IGZO in P2/m, Si<sub>Ga</sub>, row-type Ga/Zn arrangement, net charge: +1, defect symmetry: Cs by HSE06 at r²SCAN's lattice → mean distance from Si to 4 O neighbours (for the defect's Si) 1.659 Å